{"compound": "Al3GaO6", "space_group": "P-1", "system": "holes in the valence band", "method": "HSE06+SOC", "Seebeck coefficient at 600 K (doping 1e+18 per cm³) [μV/K]": 757, "Seebeck coefficient at 600 K (doping 1e+19 per cm³) [μV/K]": 558, "Seebeck coefficient at 600 K (doping 1e+20 per cm³) [μV/K]": 361, "Seebeck coefficient at 600 K (doping 1e+21 per cm³) [μV/K]": 171}
{"compound": "TiF", "space_group": "R-3m", "method": "r2SCAN+U+rVV10", "net magnetic moment [μB per atom]": 0.00}
{"compound": "TaCuAg2Te4", "space_group": "P-42m", "method": "r2SCAN+SOC", "undoped conductivity over relaxation time (600 K) [×10¹⁸ per Ω m s]": 4.8e-05, "undoped conductivity over relaxation time (900 K) [×10¹⁸ per Ω m s]": 0.0047}
{"compound": "Zr3SiO8", "space_group": "I-42m", "method": "r2SCAN", "isochoric specific heat at 298 K [J/(g K)]": 0.490}
{"compound": "CrLa2CaO6", "space_group": "P-1", "method": "r2SCAN+U and HSE06", "electronic permittivity": 4.71, "ionic permittivity": 29.6, "refractive index": 2.17, "birefringence": 0.098, "reflectance below the gap": 0.136, "electronic polarisability [Å³ per formula unit]": 17.4}
{"compound": "VAs2O7", "space_group": "P21", "method": "r2SCAN+U", "formation energy [eV per atom]": -1.67}
{"compound": "MoW", "space_group": "Fd-3m", "method": "r2SCAN", "resistivity at 300 K [μΩ cm]": 6.1}
{"compound": "Al2Ca2Se5", "space_group": "P-3m1", "system": "at a temperature of 600 K", "method": "r2SCAN+rVV10", "lattice thermal conductivity [W/(m K)]": 3.7, "isotopically pure lattice thermal conductivity [W/(m K)]": 3.8, "lattice thermal conductivity in 100 nm grains [W/(m K)]": 2.8, "lattice thermal diffusivity [mm²/s]": 2.3, "isochoric heat capacity [MJ/(m³ K)]": 1.58, "heat capacity weighted anharmonic linewidth percent of frequency": 2.5}
{"compound": "Sn3MgCu2S8", "space_group": "R-3m", "method": "r2SCAN", "rms displacement along one axis at 0 K (Cu) [Å]": 0.056, "rms displacement along one axis at 0 K (Mg) [Å]": 0.058, "rms displacement along one axis at 0 K (Sn) [Å]": 0.037, "rms displacement along one axis at 0 K (S) [Å]": 0.049}
{"compound": "Ba3IrO6", "space_group": "P4/mnc", "method": "r2SCAN", "nearest neighbours (Ir–O) [Å]": 1.93, "nearest neighbours (Ba–O) [Å]": 2.52}
{"compound": "WCaON2", "space_group": "P1", "method": "HSE06+SOC", "undoped Seebeck coefficient with scattering by density of states (900 K) [μV/K]": -425}
{"compound": "IrCrFeO6", "space_group": "P-31c", "system": "at a temperature of 600 K", "method": "r2SCAN+U", "lattice thermal conductivity (a) [W/(m K)]": 2.9, "lattice thermal conductivity (b) [W/(m K)]": 2.9, "lattice thermal conductivity (c) [W/(m K)]": 3.1}